DFT results

compound & case & functional & remark & result \\
\hline
solution-phase reaction [TeO(OH)$_{5}$]⁻ + C$_{4}$H$_{6}$O$_{6}$ ⇌ [Te(C$_{4}$H$_{3}$O$_{6}$)(OH)$_{4}$]⁻ + 2 H$_{2}$O in water & ligand, in any protonation state: L-tartrate & PBE0-D3(BJ)/SMD//B3LYP-D4 with no outer waters & not checked against measurements, and ωB97M-V/SMD's mean absolute error on binding constants is 9.3 log units & log_10 K (25 °C) 10.4 \\
aqueous-phase complexation reaction Hf(OH)$_{4}$(H$_{2}$O)$_{2}$ + C$_{3}$H$_{7}$NO$_{3}$ ⇌ Hf(C$_{3}$H$_{6}$NO$_{3}$)(OH)$_{3}$(H$_{2}$O) + 2 H$_{2}$O & ligand, in any protonation state: L-serinate & ωB97M-V/C-PCM//B3LYP-D4 with no outer waters & not checked against measurements, and ωB97M-V/SMD's mean absolute error on binding constants is 9.3 log units & log_10 K (25 °C) 5.5 \\
reaction of aqueous Ge(OH)$_{4}$ with C$_{7}$H$_{6}$O$_{3}$ to form Ge(C$_{7}$H$_{5}$O$_{3}$)(OH)$_{3}$(H$_{2}$O) & ligand, in any protonation state: salicylate & ωB97M-V/SMD//B3LYP-D4 with no outer waters & not checked against measurements, and ωB97M-V/SMD's mean absolute error on binding constants is 9.3 log units & log_10 K (25 °C) -5.3; ΔG°_rxn(25 °C) 30.2 kJ mol⁻¹ \\
aqueous ligand substitution [Te(C$_{3}$H$_{2}$O$_{4}$)(OH)$_{5}$]⁻ + C$_{3}$H$_{4}$O$_{4}$ → [TeO(C$_{3}$H$_{3}$O$_{4}$)$_{2}$(OH)$_{3}$]⁻ + H$_{2}$O & ligand, in any protonation state: malonate & PBE0-D3(BJ)/SMD//B3LYP-D4 with 12 explicit outer waters & not checked against measurements, and ωB97M-V/SMD's mean absolute error on binding constants is 2.5 log units & log_10 K (25 °C) -4.2 \\
formation of [WO$_{2}$(C$_{9}$H$_{6}$NO)(OH)$_{2}$]⁻ from [WO$_{3}$(OH)]⁻ and C$_{9}$H$_{7}$NO in water & ligand, in any protonation state: 8-hydroxyquinolinate & LC-ωPBE-D3(BJ)/SMD//B3LYP-D4 with no outer waters & not checked against measurements, and ωB97M-V/SMD's mean absolute error on binding constants is 9.3 log units & log_10 K (25 °C) 3.9 \\
complexation of aqueous [Mo(OH)$_{4}$(H$_{2}$O)$_{2}$] by H$_{3}$PO$_{4}$ to form [MoO(HPO$_{4}$)(H$_{2}$O)$_{4}$] with loss of H$_{2}$O & ligand, in any protonation state: phosphate & r2SCAN-D4/SMD//B3LYP-D4 with no outer waters & not checked against measurements, and ωB97M-V/SMD's mean absolute error on binding constants is 9.3 log units & log_10 K (25 °C) 3.1 \\
the aqueous equilibrium [TiO(H2O)5]²⁺ + C6H5NO2 ⇌ [TiO(C6H5NO2)(H2O)4]²⁺ + H2O & ligand, in any protonation state: picolinate & ωB97M-V/C-PCM//B3LYP-D4 with no outer waters & not checked against measurements, and ωB97M-V/SMD's mean absolute error on binding constants is 9.3 log units & log_10 K (25 °C) 7.7 \\
formation of [WO$_{3}$(C$_{3}$H$_{4}$O$_{3}$)]²⁻ from [WO$_{4}$]²⁻ and C$_{3}$H$_{6}$O$_{3}$ in aqueous solution with release of H$_{2}$O & ligand, in any protonation state: L-lactate & LC-ωPBE-D3(BJ)/SMD//B3LYP-D4 with no outer waters & not checked against measurements, and ωB97M-V/SMD's mean absolute error on binding constants is 9.3 log units & log_10 K (25 °C) 7.6 \\
aqueous ligand substitution [TaOF$_{2}$(OH)$_{2}$(H$_{2}$O)]⁻ + HF → [TaOF$_{3}$(OH)(H$_{2}$O)]⁻ + H$_{2}$O & - & PBE0-D3(BJ)/SMD//B3LYP-D4 with no outer waters & not checked against measurements, and ωB97M-V/SMD's mean absolute error on binding constants is 9.3 log units & log_10 K (25 °C) 9.7 \\
aqueous ligand substitution [TaO(H$_{3}$SiO$_{4}$)(OH)$_{3}$(H$_{2}$O)]⁻ + H$_{4}$SiO$_{4}$ → [Ta(H$_{3}$SiO$_{4}$)$_{2}$(OH)$_{4}$]⁻ + H$_{2}$O & ligand, in any protonation state: silicate & PBE0-D3(BJ)/SMD//B3LYP-D4 with no outer waters & not checked against measurements, and ωB97M-V/SMD's mean absolute error on binding constants is 9.3 log units & log_10 K (25 °C) 5.5 \\
solution-phase reaction [Ta(HPO$_{4}$)(OH)$_{4}$(H$_{2}$O)]⁻ + H$_{3}$PO$_{4}$ ⇌ [Ta(HPO$_{4}$)(H$_{2}$PO$_{4}$)(OH)$_{3}$]⁻ + 2 H$_{2}$O in water & ligand, in any protonation state: phosphate & r2SCAN-D4/SMD//B3LYP-D4 with 12 explicit outer waters & not checked against measurements, and ωB97M-V/SMD's mean absolute error on binding constants is 2.5 log units & log_10 K (25 °C) 3.7 \\
the aqueous equilibrium [MoO(OH)3(H2O)] + C5H8O2 ⇌ [MoO(C5H7O2)(OH)2(H2O)] + H2O & ligand, in any protonation state: acetylacetonate & ωB97M-V/SMD//B3LYP-D4 with no outer waters & not checked against measurements, and ωB97M-V/SMD's mean absolute error on binding constants is 9.3 log units & log_10 K (25 °C) 4.5; ΔG°_rxn(25 °C) -25.8 kJ mol⁻¹ \\
reaction of aqueous Sb(H$_{3}$SiO$_{4}$)(OH)$_{2}$ with H$_{4}$SiO$_{4}$ to form Sb(H$_{3}$SiO$_{4}$)$_{2}$(OH)(H$_{2}$O) & ligand, in any protonation state: silicate & ωB97M-V/SMD//B3LYP-D4 with no outer waters & not checked against measurements, and ωB97M-V/SMD's mean absolute error on binding constants is 9.3 log units & log_10 K (25 °C) -0.6; ΔG°_rxn(25 °C) 3.5 kJ mol⁻¹ \\
complexation of aqueous [CrO$_{2}$(OH)$_{2}$] by C$_{6}$H$_{8}$O$_{7}$ to form [CrO$_{2}$(C$_{6}$H$_{7}$O$_{7}$)(OH)] with loss of H$_{2}$O & ligand, in any protonation state: citrate & r2SCAN-D4/SMD//B3LYP-D4 with no outer waters & not checked against measurements, and ωB97M-V/SMD's mean absolute error on binding constants is 9.3 log units & log_10 K (25 °C) -2.2 \\
the aqueous equilibrium [TaO(C2H4NO2)(OH)3]⁻ + C2H5NO2 ⇌ [TaO(C2H4NO2)2(OH)2]⁻ + H2O & ligand, in any protonation state: glycinate & ωB97M-V/C-PCM//B3LYP-D4 with no outer waters & not checked against measurements, and ωB97M-V/SMD's mean absolute error on binding constants is 9.3 log units & log_10 K (25 °C) 1.8 \\
formation of [MoO$_{2}$(C$_{7}$H$_{4}$O$_{3}$)(OH)(H$_{2}$O)]⁻ from [MoO$_{3}$(OH)]⁻ and C$_{7}$H$_{6}$O$_{3}$ in water & ligand, in any protonation state: salicylate & r2SCAN-D4/SMD//B3LYP-D4 with 12 explicit outer waters & not checked against measurements, and ωB97M-V/SMD's mean absolute error on binding constants is 2.5 log units & log_10 K (25 °C) -1.8 \\